{"compound": "As4S", "space_group": "Pmma", "method": "r²SCAN+rVV10", "effective hole mass m_h* along the direction of largest mass [m0]": 1.54, "energy separation to the next band at the valence band maximum [eV]": 0.14, "smallest vertical gap to the next band up among states near the conduction band edge [eV]": 0.42, "minimum splitting between the top two valence bands near the VBM [eV]": 0.04, "average in-plane hole effective mass [m0]": 0.65}
{"compound": "rubidium stannate", "space_group": "Cmc21", "method": "DFT-r2SCAN", "remark": "or more", "effective hole mass m_h* along the direction of largest mass [m0]": 50}
{"compound": "O6PbSrTi2", "space_group": "I4mm", "method": "DFT-r2SCAN", "effective hole mass m_h* along the direction of largest mass [m0]": 6.088, "energy separation to the next band at the valence band maximum [eV]": 0.99}
{"compound": "Se2Tl2Zn", "space_group": "P-4m2", "method": "r²SCAN+rVV10", "effective hole mass m_h* along the direction of largest mass [m0]": 0.45, "energy separation to the next band at the valence band maximum [eV]": 0.71, "smallest vertical gap to the next band up among states near the conduction band edge [eV]": 1.30, "minimum splitting between the top two valence bands near the VBM [eV]": 0.48, "energy separation between the CBM and the opposite-spin conduction band edge [eV]": 0.00, "splitting between the spin-up and spin-down valence band maxima [eV]": 0.00}
{"compound": "AlO6SbSr2", "space_group": "Fm-3m", "method": "DFT-r2SCAN", "effective hole mass m_h* along the direction of largest mass [m0]": 1.71, "energy separation to the next band at the valence band maximum [eV]": 0.00, "smallest vertical gap to the next band up among states near the conduction band edge [eV]": 2.90, "minimum splitting between the top two valence bands near the VBM [eV]": 0.00}
{"compound": "Hg3As4O12", "space_group": "P-31m", "method": "DFT-r2SCAN", "effective hole mass m_h* along the direction of largest mass [m0]": 2.02, "energy separation to the next band at the valence band maximum [eV]": 0.45, "smallest vertical gap to the next band up among states near the conduction band edge [eV]": 2.00, "minimum splitting between the top two valence bands near the VBM [eV]": 0.35, "energy separation between the CBM and the opposite-spin conduction band edge [eV]": 0.00, "splitting between the spin-up and spin-down valence band maxima [eV]": 0.00}
{"compound": "BaP2Zn2", "space_group": "P-3m1", "method": "DFT-r2SCAN", "effective hole mass m_h* along the direction of largest mass [m0]": 0.71, "energy separation to the next band at the valence band maximum [eV]": 0.00, "smallest vertical gap to the next band up among states near the conduction band edge [eV]": 1.18, "minimum splitting between the top two valence bands near the VBM [eV]": 0.00, "energy separation between the CBM and the opposite-spin conduction band edge [eV]": 0.00, "splitting between the spin-up and spin-down valence band maxima [eV]": 0.00}
{"compound": "AgAs2Ca2Li", "space_group": "Pmc21", "method": "DFT-r2SCAN", "effective hole mass m_h* along the direction of largest mass [m0]": 1.05, "energy separation to the next band at the valence band maximum [eV]": 0.23, "smallest vertical gap to the next band up among states near the conduction band edge [eV]": 0.67, "minimum splitting between the top two valence bands near the VBM [eV]": 0.14, "max(⟨m_e*⟩, ⟨m_h*⟩) [m0]": 0.53}
{"compound": "SnSe", "space_group": "P21/m", "method": "DFT-r2SCAN", "effective hole mass m_h* along the direction of largest mass [m0]": 1.15, "energy separation to the next band at the valence band maximum [eV]": 0.65, "smallest vertical gap to the next band up among states near the conduction band edge [eV]": 0.26, "minimum splitting between the top two valence bands near the VBM [eV]": 0.35, "minimum in-plane hole effective mass (r2SCAN) [m0]": 0.07, "r²SCAN valence-band effective mass ratio in the layer plane (heaviest to lightest direction)": 15.2, "observed": "SnSe (orthorhombic, Pnma): hole mass = 0.15 m_e (density-of-states)"}
{"compound": "ZnAsS3", "space_group": "C2/m", "method": "DFT-r2SCAN", "effective hole mass m_h* along the direction of largest mass [m0]": 4.20, "energy separation to the next band at the valence band maximum [eV]": 0.55, "smallest vertical gap to the next band up among states near the conduction band edge [eV]": 0.26, "minimum splitting between the top two valence bands near the VBM [eV]": 0.24, "r²SCAN mean in-plane hole mass [m0]": 0.59}
{"compound": "indium monobromide", "space_group": "Fm-3m", "method": "DFT-r2SCAN", "effective hole mass m_h* along the direction of largest mass [m0]": 0.30, "energy separation to the next band at the valence band maximum [eV]": 2.82, "smallest vertical gap to the next band up among states near the conduction band edge [eV]": 1.95, "minimum splitting between the top two valence bands near the VBM [eV]": 2.72}
{"compound": "GePS", "space_group": "C2", "method": "r²SCAN+rVV10", "effective hole mass m_h* along the direction of largest mass [m0]": 3.90, "energy separation to the next band at the valence band maximum [eV]": 0.74, "smallest vertical gap to the next band up among states near the conduction band edge [eV]": 0.58, "minimum splitting between the top two valence bands near the VBM [eV]": 0.26, "average in-plane hole effective mass [m0]": 1.59}
{"compound": "ordered SbBr1.5Cl1.5", "space_group": "R3", "method": "PBE+D3", "effective hole mass m_h* along the direction of largest mass [m0]": 0.62, "valence-band DOS effective mass [m0]": 0.58, "energy separation to the next band at the valence band maximum [eV]": 0.78, "minimum splitting between the top two valence bands near the VBM [eV]": 0.68, "average effective mass m* of the heavier charge carrier relative to that of the lighter one": 1.35, "max(⟨m_e*⟩, ⟨m_h*⟩) [m0]": 0.83}
{"compound": "indium monoiodide", "space_group": "Cmcm", "method": "r²SCAN+rVV10", "effective hole mass m_h* along the direction of largest mass [m0]": 0.69, "energy separation to the next band at the valence band maximum [eV]": 1.12, "smallest vertical gap to the next band up among states near the conduction band edge [eV]": 0.87, "minimum splitting between the top two valence bands near the VBM [eV]": 0.79, "limited electron density-of-states effective mass [m0]": 0.43}
{"compound": "CaMg2Sb2", "space_group": "P-3m1", "method": "r²SCAN+rVV10", "effective hole mass m_h* along the direction of largest mass [m0]": 0.75, "energy separation to the next band at the valence band maximum [eV]": 0.17, "smallest vertical gap to the next band up among states near the conduction band edge [eV]": 0.99, "minimum splitting between the top two valence bands near the VBM [eV]": 0.09, "limited electron density-of-states effective mass [m0]": 1.10}
{"compound": "AlGeS3", "space_group": "R-3", "method": "r²SCAN+rVV10", "effective hole mass m_h* along the direction of largest mass [m0]": 1.39, "energy separation to the next band at the valence band maximum [eV]": 1.26, "smallest vertical gap to the next band up among states near the conduction band edge [eV]": 0.21, "minimum splitting between the top two valence bands near the VBM [eV]": 0.85}
{"compound": "GeIrSe", "space_group": "P21/c", "method": "r²SCAN+rVV10", "effective hole mass m_h* along the direction of largest mass [m0]": 0.93, "energy separation to the next band at the valence band maximum [eV]": 0.64, "smallest vertical gap to the next band up among states near the conduction band edge [eV]": 0.67, "minimum splitting between the top two valence bands near the VBM [eV]": 0.00, "energy separation between the CBM and the opposite-spin conduction band edge [eV]": 0.00, "splitting between the spin-up and spin-down valence band maxima [eV]": 0.00}
{"compound": "Sr3Mn4Hg2P6", "space_group": "C2/m", "method": "r²SCAN+rVV10", "effective hole mass m_h* along the direction of largest mass [m0]": 6.68, "energy separation to the next band at the valence band maximum [eV]": 0.04, "smallest vertical gap to the next band up among states near the conduction band edge [eV]": 0.00, "minimum splitting between the top two valence bands near the VBM [eV]": 0.00, "energy separation between the CBM and the opposite-spin conduction band edge [eV]": 0.00, "splitting between the spin-up and spin-down valence band maxima [eV]": 0.00}
{"compound": "N2NaNb", "space_group": "Fd-3m", "method": "r²SCAN+rVV10", "effective hole mass m_h* along the direction of largest mass [m0]": 1.23, "energy separation to the next band at the valence band maximum [eV]": 0.00, "smallest vertical gap to the next band up among states near the conduction band edge [eV]": 0.00, "minimum splitting between the top two valence bands near the VBM [eV]": 0.00}
{"compound": "Ba2HfS4", "space_group": "I4/mmm", "method": "a calculation of effective masses (r²SCAN on HSE06's structure, without spin-orbit coupling)", "effective hole mass m_h* along the direction of largest mass [m0]": 1.76, "energy separation to the next band at the valence band maximum [eV]": 0.19, "smallest vertical gap to the next band up among states near the conduction band edge [eV]": 0.93, "minimum splitting between the top two valence bands near the VBM [eV]": 0.12, "average effective mass of the heavier carrier (r2SCAN) [m0]": 1.03}
{"compound": "lithium rhenate(VII)", "space_group": "P2/c", "method": "DFT-r2SCAN", "effective hole mass m_h* along the direction of largest mass [m0]": 6.85, "energy separation to the next band at the valence band maximum [eV]": 0.36, "smallest vertical gap to the next band up among states near the conduction band edge [eV]": 0.17, "minimum splitting between the top two valence bands near the VBM [eV]": 0.07, "energy separation between the CBM and the opposite-spin conduction band edge [eV]": 0.00, "splitting between the spin-up and spin-down valence band maxima [eV]": 0.00}
{"compound": "CrSI", "space_group": "P42/mmc", "method": "DFT-r2SCAN", "effective hole mass m_h* along the direction of largest mass [m0]": 3.84, "energy separation to the next band at the valence band maximum [eV]": 0.50, "smallest vertical gap to the next band up among states near the conduction band edge [eV]": 0.07, "minimum splitting between the top two valence bands near the VBM [eV]": 0.18}
{"compound": "Ag3Br4Cu", "space_group": "Pm-3m", "method": "r²SCAN+rVV10", "effective hole mass m_h* along the direction of largest mass [m0]": 1.18, "energy separation to the next band at the valence band maximum [eV]": 0.00, "smallest vertical gap to the next band up among states near the conduction band edge [eV]": 0.56, "minimum splitting between the top two valence bands near the VBM [eV]": 0.00, "m*_max (electrons and holes, all directions) [m0]": 1.18, "DOS effective mass (electron or hole, whichever is larger) [m0]": 3.74}
{"compound": "half-Heusler HfIrSb", "space_group": "F-43m", "method": "r²SCAN+rVV10", "effective hole mass m_h* along the direction of largest mass [m0]": 0.51, "energy separation to the next band at the valence band maximum [eV]": 0.00, "smallest vertical gap to the next band up among states near the conduction band edge [eV]": 1.60, "minimum splitting between the top two valence bands near the VBM [eV]": 0.00, "max(⟨m_e*⟩, ⟨m_h*⟩) [m0]": 0.51}
{"compound": "BeLiSb", "space_group": "F-43m", "method": "DFT-r2SCAN", "effective hole mass m_h* along the direction of largest mass [m0]": 0.24, "energy separation to the next band at the valence band maximum [eV]": 0.00, "smallest vertical gap to the next band up among states near the conduction band edge [eV]": 0.90, "minimum splitting between the top two valence bands near the VBM [eV]": 0.00, "energy separation between the CBM and the opposite-spin conduction band edge [eV]": 0.00, "splitting between the spin-up and spin-down valence band maxima [eV]": 0.00}
{"compound": "α-germanium monotelluride", "method": "r²SCAN+rVV10", "effective hole mass m_h* along the direction of largest mass [m0]": 0.21, "energy separation to the next band at the valence band maximum [eV]": 1.61, "smallest vertical gap to the next band up among states near the conduction band edge [eV]": 0.23, "minimum splitting between the top two valence bands near the VBM [eV]": 1.48, "m*_max (electrons and holes, all directions) [m0]": 0.32, "observed": "hole mass = 0.3 m_e (2e+20 carriers per cm³, density-of-states)"}
{"compound": "InPSSn", "space_group": "P3m1", "method": "r²SCAN+rVV10", "effective hole mass m_h* along the direction of largest mass [m0]": 1.51, "energy separation to the next band at the valence band maximum [eV]": 0.82, "smallest vertical gap to the next band up among states near the conduction band edge [eV]": 1.50, "minimum splitting between the top two valence bands near the VBM [eV]": 0.62, "max(⟨m_e*⟩, ⟨m_h*⟩) [m0]": 0.37}
{"compound": "KMnP", "space_group": "P4/nmm", "method": "DFT-r2SCAN", "remark": "or more", "effective hole mass m_h* along the direction of largest mass [m0]": 50}
{"compound": "Al2CaO6Si", "space_group": "P21/c", "method": "DFT-r2SCAN", "effective hole mass m_h* along the direction of largest mass [m0]": 16.72, "energy separation to the next band at the valence band maximum [eV]": 0.12, "smallest vertical gap to the next band up among states near the conduction band edge [eV]": 1.40, "minimum splitting between the top two valence bands near the VBM [eV]": 0.00, "energy separation between the CBM and the opposite-spin conduction band edge [eV]": 0.00, "splitting between the spin-up and spin-down valence band maxima [eV]": 0.00}
{"compound": "strontium zincate", "space_group": "Pnma", "method": "DFT-r2SCAN", "effective hole mass m_h* along the direction of largest mass [m0]": 44.15, "energy separation to the next band at the valence band maximum [eV]": 0.01, "smallest vertical gap to the next band up among states near the conduction band edge [eV]": 1.27, "minimum splitting between the top two valence bands near the VBM [eV]": 0.00}
{"compound": "GeHgS4Tl2", "space_group": "I-42m", "method": "r²SCAN+rVV10", "effective hole mass m_h* along the direction of largest mass [m0]": 3.16, "energy separation to the next band at the valence band maximum [eV]": 0.99, "smallest vertical gap to the next band up among states near the conduction band edge [eV]": 1.08, "minimum splitting between the top two valence bands near the VBM [eV]": 0.71}
{"compound": "ilmenite-type MgGeO3", "space_group": "R-3", "method": "DFT-r2SCAN", "effective hole mass m_h* along the direction of largest mass [m0]": 4.86, "energy separation to the next band at the valence band maximum [eV]": 0.12, "smallest vertical gap to the next band up among states near the conduction band edge [eV]": 2.90, "minimum splitting between the top two valence bands near the VBM [eV]": 0.01, "energy separation between the CBM and the opposite-spin conduction band edge [eV]": 0.00, "splitting between the spin-up and spin-down valence band maxima [eV]": 0.00}